Computed values

formula; space group; case; method; remark; result
BaGeAs; P-6m2; -; DFT-PBEsol; -; "density of states N(E) averaged over approximately E_F ± 0.2 eV 0.447 states/eV per atom; Fermi velocity averaged over the Fermi surface 6.548 10⁵ m/s"
Ni2AgCuIn2; No. 156; -; DFT-PBEsol; -; "density of states N(E) averaged over approximately E_F ± 0.2 eV 0.479 states/eV per atom; polycrystalline shear modulus in the Voigt-Reuss-Hill approximation 23.08 GPa; aggregate Young's modulus Y (VRH) 65.45 GPa; second-order elastic constant C11 206.1 GPa; second-order elastic constant C12 109.2 GPa; second-order elastic constant C13 92.88 GPa"
Nb2Cu; No. 129; -; DFT-r2SCAN; -; density of states N(E) averaged over approximately E_F ± 0.2 eV 0.713 states/eV per atom
(100) Zr2TaSi2 surface; No. 127; t_film = 13.7 Å; TM; -; density of states N(E) averaged over approximately E_F ± 0.2 eV 0.789 states/eV per atom
(010) Cu3AsSe4 surface; No. 31; t_film = 13.4 Å; DFT-HSE06; -; density of states N(E) averaged over approximately E_F ± 0.2 eV 0.336 states/eV per atom
Pd2AsTe; -; film, in (11-20) orientation,, thickness: approx. 8 Å; DFT-r2SCAN; -; density of states N(E) averaged over approximately E_F ± 0.2 eV 0.437 states/eV per atom
(100) Hf4CoBi2 surface; No. 140; t_film = 10.9 Å; DFT-PBEsol; -; density of states N(E) averaged over approximately E_F ± 0.2 eV 0.997 states/eV per atom
(110) CuAl5 surface; No. 47; t_film = 4.5 Å; DFT-r2SCAN; doubtful; density of states N(E) averaged over approximately E_F ± 0.2 eV 0.394 states/eV per atom
Pt4Cu5; I4/mmm; (100) surface, 15.8 Å film; DFT-PBEsol; -; density of states N(E) averaged over approximately E_F ± 0.2 eV 0.800 states/eV per atom
(11-20) Y3C2 surface; No. 166; t_film = 3.6 Å; DFT-PBEsol; -; density of states N(E) averaged over approximately E_F ± 0.2 eV 0.622 states/eV per atom
AgCu2Sn4; -; (10-11) film, about 7 Å thick (on the ordered crystal's own axes), with Bi for the outermost Sn; DFT (LDA); -; density of states N(E) averaged over approximately E_F ± 0.2 eV 0.350 states/eV per atom
(010) Ti2Ru surface; No. 63; t_film = 19.8 Å; DFT-PBEsol; -; density of states N(E) averaged over approximately E_F ± 0.2 eV 0.993 states/eV per atom
SnGe3; Pmm2; -; BLYP; -; density of states N(E) averaged over approximately E_F ± 0.2 eV 0.047 states/eV per atom
Ca3Ni2Ga4; C2/m; (010) surface, 8.6 Å film; mBEEF; -; density of states N(E) averaged over approximately E_F ± 0.2 eV 0.510 states/eV per atom
(001) Sc3Te4 surface; No. 12; t_film = 6.3 Å; EV93; -; density of states N(E) averaged over approximately E_F ± 0.2 eV 0.554 states/eV per atom
Ba3Pd2Ga2; Immm; (100) surface, 4.3 Å film; DFT-r2SCAN; -; density of states N(E) averaged over approximately E_F ± 0.2 eV 0.708 states/eV per atom
(100) MoPt2 surface; No. 71; t_film = 8.2 Å; DFT-PBEsol; -; density of states N(E) averaged over approximately E_F ± 0.2 eV 0.777 states/eV per atom
(100) CaRh2Ge2 surface; No. 129; t_film = 4.2 Å; DFT (LDA); -; density of states N(E) averaged over approximately E_F ± 0.2 eV 0.565 states/eV per atom
Hf6Sn2Ge; -; film, in (10-10) orientation,, thickness t ≈ 13 Å (ordered-cell indices), In substitution at the outermost Sn sites; DFT-HSE06; -; density of states N(E) averaged over approximately E_F ± 0.2 eV 0.699 states/eV per atom
(010) AgOF surface; No. 12; t_film = 7.2 Å; DFT (LDA); doubtful: the cell's symmetry or starting geometry may have kept it from a lower structure; density of states N(E) averaged over approximately E_F ± 0.2 eV 0.735 states/eV per atom
Mo2Al; P-3m1; (10-11) surface, 4.4 Å film; DFT-PBEsol; -; density of states N(E) averaged over approximately E_F ± 0.2 eV 0.911 states/eV per atom
(10-10) MgIr2 surface; No. 194; t_film = 13.4 Å; optPBE-vdW; -; density of states N(E) averaged over approximately E_F ± 0.2 eV 0.849 states/eV per atom
(100) LaRh2Si2N surface; No. 139; t_film = 8.0 Å; DFT-r2SCAN; -; density of states N(E) averaged over approximately E_F ± 0.2 eV 0.400 states/eV per atom
(100) MoRh4Pt4 surface; No. 139; t_film = 8.2 Å; DFT-r2SCAN; -; density of states N(E) averaged over approximately E_F ± 0.2 eV 1.502 states/eV per atom